Computed values

* rhombohedral CuGaSn (R-3m), (11-20) surface, thickness t = 10.7 Å: DFT-PBEsol workfunction 4.41 eV
* BSi2P (I-42d), (110) surface, 12.3 Å film: r²SCAN+D4 workfunction 4.83 eV
* tetragonal NpPd2Ge2 (I4/mmm), (100) surface, thickness t = 8.2 Å: mBEEF workfunction 4.09 eV
* BaPdZnSb2 (P4/nmm), (110) surface, 4.8 Å film: DFT-PBEsol workfunction 3.54 eV
* InAlSe3, As substituting for Se (next to 3 Al) in a sheet, 8.33% As: v2-sregTM (remark: doubtful) workfunction 6.42 eV
* tetragonal Ga8Sn (I4/mmm), (101) surface, thickness t = 8.0 Å: DFT (LDA) workfunction 4.27 eV
* tetragonal Ni3Fe (P4/mmm), (110) surface, thickness t = 3.5 Å: PBEsol+SOC workfunction 4.86 eV
* tetragonal Pt3Ga (I4/mcm), (101) surface, thickness t = 9.0 Å: TM workfunction 5.15 eV
* YNi4P2 (P42/mnm), (001) surface, 8.9 Å film: DFT-PBEsol workfunction 4.23 eV
* La2Ni4P3 (I-4m2), (100) surface, 7.9 Å film: DFT-PBEsol workfunction 3.79 eV
* Mg2Sc6O (Fm-3m), (111) surface, 15.6 Å film: hybrid DFT (HSE06) workfunction 3.91 eV
* tetragonal ZrIr2 (I4_1/amd), (001) surface, thickness t = 6.2 Å: DFT-PBEsol workfunction 4.71 eV
* monoclinic NiAuSn3 (P2_1/c), (110) surface, thickness t = 9.2 Å: DFT (r2SCAN) workfunction 4.22 eV
* hexagonal MgZnIn (P-6m2), (11-20) surface, thickness t = 13.9 Å: mTASK (remark: doubtful) workfunction 3.75 eV
* monoclinic Sr4RhAg (C2/c), (001) surface, thickness t = 11.5 Å: r²SCAN+D3(BJ)-ATM workfunction 2.48 eV
* IrCu (C2/m), (010) surface, 8.0 Å film: DFT-PBEsol workfunction 4.79 eV
* monoclinic Ti3Te4 (C2/m), (110) surface, thickness t = 7.1 Å: DFT (LDA) workfunction 4.62 eV
* tetragonal RhCu4Al5 (P4/m), (110) surface, thickness t = 18.6 Å: hybrid DFT (HSE06) workfunction 4.18 eV
* orthorhombic Au6Cu5 (Immm), (001) surface, thickness t = 17.8 Å: DFT (r2SCAN) workfunction 4.94 eV
* YRhPdZn (F-43m), (110) surface, 11.4 Å film: hybrid DFT (HSE06) workfunction 3.54 eV
* monoclinic FePdNi4 (C2/m), (110) surface, thickness t = 6.4 Å: hybrid DFT (HSE06) (remark: doubtful: the cells may be in different spin or electronic states, so their differences needn't come from the stated change) workfunction 4.33 eV
* tetragonal Pd3CuIn2 (P4/mmm), (110) surface, thickness t = 4.6 Å: r²SCAN+SOC (remark: doubtful) workfunction 4.54 eV
* TiSe2, film with its surfaces parallel to the (001) planes, approx. thickness 8 Å, Te instead of the outermost Se: DFT-PBEsol workfunction 4.97 eV
* orthorhombic VOCl (Pmmn), freestanding sheet, thickness of 2 layers: rev-vdW-DF2 workfunction 5.36 eV
* trigonal TiNi3Zn2 (P-3m1), (10-10) surface, thickness t = 3.5 Å: hybrid DFT (HSE06) workfunction 3.52 eV
* trigonal BaYZn2Ge2 (P-3m1), (11-20) surface, thickness t = 4.2 Å: DFT (r2SCAN) workfunction 3.21 eV
* IrCuAl2 (Cmme), (110) surface, 8.6 Å film: DFT (LDA) workfunction 4.96 eV
* tetragonal RhPtNi2 (I-4m2), (100) surface, thickness t = 3.6 Å: optB88-vdW workfunction 5.18 eV
* cubic MgZrPdAg (F-43m), (110) surface, thickness t = 9.3 Å: DFT-PBEsol workfunction 3.94 eV
* orthorhombic Co2Pt6Ni (Fmmm), (010) surface, thickness t = 16.8 Å: DFT (r2SCAN) workfunction 5.37 eV
* rhombohedral W6Ag (R-3), (10-10) surface, thickness t = 6.9 Å: DFT-PBEsol workfunction 4.69 eV
* tetragonal MgLaPdSi2 (I-4m2), (100) surface, thickness t = 12.5 Å: DFT (LDA) workfunction 3.95 eV